DFT results

| compound | space group | system | functional | remark | surface energy σ [J m⁻²] |
|---|---|---|---|---|---|
| Mg3BN3(10-10) surface | P63/mmc, no. 194 | - | r2SCAN | - | 1.09 |
| Cs6Ba2CaI12(10-11) surface | R-3, no. 148 | - | r2SCAN | - | 0.11 |
| MgHg4Zn3S8 | P-4 | (102) surface | r2SCAN+rVV10 | - | 0.53 |
| TlCa3N3(110) surface | P4/mmm, no. 123 | - | r2SCAN | - | 0.63 |
| Tl2W2O7(111) surface | P-1, no. 2 | - | r2SCAN | perhaps lowered by a distortion | 0.26 |
| Ta24Os5Au3 | Im-3 | (100) surface | r2SCAN | - | 2.98 |
| Li2RuNbO6(01-18) surface | R-3, no. 148 | - | r2SCAN | - | 0.68 |
| Ti4Cr2InSn(111) surface | P-4m2, no. 115 | - | r2SCAN | - | 1.84 |
| Pb3YbSn2S8(01-1) surface | P1, no. 1 | - | r2SCAN+rVV10 | perhaps lowered by a distortion | 0.39 |
| Co3Ni4Pt(111) surface | P4/mmm, no. 123 | - | r2SCAN | - | 2.26 |
| Ba2Sr2Mn2TaSbO11F | I41 | (001) surface | r2SCAN | may be polar | 1.14 |
| Cs3CaInSn3(111) surface | Pnma, no. 62 | - | r2SCAN | may be polar | 0.26 |
| Fe3InO6 | Pc | (011) surface | r2SCAN | - | 1.24 |
| NbVTe4 | P-3m1 | (0001) surface | r2SCAN | - | 0.06 |
| TaMnAl(101) surface | Cmcm, no. 63 | - | r2SCAN | - | 2.35 |
| Ti3BC2(010) surface | Cmcm, no. 63 | - | r2SCAN | - | 2.16 |